Computed values

InPdCu2Sn8 in I4/mmm by PBEsol -> lowest optical phonon frequency at Γ (imaginary shown as negative) 47.71 1/cm
V10AgAu in C2/m by r2SCAN -> Debye temperature from elastic constants 396.9 K
KCd2InSe4 in I-42m, +1% biaxial strain in the (001) plane by MS0 (remark: doubtful: it relaxed to a cell whose proportions differ from the given one's by over 8%) -> V/N 31.7 Å3/atom
α-Bi2O3, +1.6% isotropic strain within the (001) plane by r2SCAN -> lowest optical phonon frequency at Γ (imaginary shown as negative) 34.94 1/cm, ⟨ε∞⟩ 5.779, n∞ (orientational average) 2.404; vs experimental value: unstrained Bi2O3 (α (bismite), P21/c): refractive index = 2.42 (at 589 nm)
Al2SSe2 in I41md, #109 by MACE-MPA-0 (machine-learned potential) -> formation energy from the elements -0.91 eV/atom
BiSbTe3 in P21/m by PBE0-1/3 (remark: doubtful: the k-mesh, or the interpolation on it, may be too coarse) -> calculated Eg^dir 1.740 eV
GaRhS in Pmn21, #31, +2% strain along the [010] axis, no transverse cell relaxation by HSE06 (remark: without LO-TO splitting) -> highest optical phonon frequency at Γ 410 1/cm
HgTi2Cl4 in C2/m, #12, at 1.5 GPa by LDA -> V/N 21.1 Å3/atom